## VMoP2 [P3m1, #156]
v2-sregTM results
density of states within about 0.4 eV of the Fermi level: 0.513 states/eV per atom